Calculated properties

Calculations on ordered Ga0.25Al0.75N(11-20) surface (P3m1) (4.7 Å film) with PBE+D3 yield an EA of 3.7 eV.